Simulation summary

Calculations on Ba4Mo2ReO12 (R-3m, rhombohedral) with r2SCAN+U yield a maximum local magnetic moment of 1.14 μ_B, a magnetic polarization J of 0.00 T and an E(lowest non-FM order) − E(FM) of -124.5 meV per magnetic atom.

Calculations on V2CrC2 (I4/mmm, tetragonal) with DFT-r2SCAN yield a magnetization M of 0.0 μ_B/atom.

With DD-r2SCANH, we obtain for AlPO4 (P-4m2, tetragonal) a DD-r2SCANH minimum direct gap minus fundamental gap of 0.03 eV.

Measurements on MoB (I41/amd) find a band gap of 0 eV (α, metallic, no gap). With DFT-r2SCAN, we obtain for MoB (I41/amd) a computed energy gap of 0.0 eV.

Calculations on K4MnGa3O8(OH)4 (P1, triclinic) with DFT-HSE06 yield a computed energy gap of 2.2 eV.

Calculations on LuZrFe8B2 (P6/mmm, hexagonal) with DFT-r2SCAN yield a theoretical density of 8.12 g/cc, a ΔE vs. competing phases of 107 meV per atom, an E_coh of 5.17 eV atom⁻¹ and a D(EF) of 0.48 per eV per atom.

With DFT-r2SCAN, we obtain for the (103) face of Sn4Ge (Imma, orthorhombic) a specific surface energy of 0.8 J/m2.

Calculations on the (101) face of Pd8Si (I4/mmm, tetragonal) with DFT-r2SCAN yield a specific surface energy of 1.5 J/m2.

Calculations on Li5Ni4N4 (P-6m2, hexagonal) (j: 0.2, double counting: fixed, bands: pbesol, kelvin: 600) with PBEsol+DMFT at 600 K with J = 0.2 eV and a fixed double counting, paramagnetic yield a charge gap of the paramagnetic DMFT solution of 0.0 eV, a DMFT quasiparticle mass enhancement m*/mb of 1.38, a DMFT electronic specific heat coefficient per formula unit of 13.7 mJ/(mol K²), a DMFT long-time local moment along one axis in the paramagnetic state, maximum over sites of 0.12 μ_B and a largest instantaneous local magnetic moment along one axis from DMFT of 1.10 μ_B.

Calculations on Ni3SiO5 (R-3, rhombohedral) with r2SCAN+U yield a maximum local magnetic moment of 1.67 μ_B, a magnetic polarization J of 0.00 T and an E(lowest non-FM order) − E(FM) of -54 meV per magnetic atom.

Calculations on Ti2RuO7 (P63/mmc, hexagonal) with r2SCAN+rVV10 yield an E_form of -2.1 eV atom⁻¹.

With DFT-r2SCAN, we obtain for the (101) face of AuGaSe2 (C2, monoclinic) a specific surface energy of 0.2 J/m2.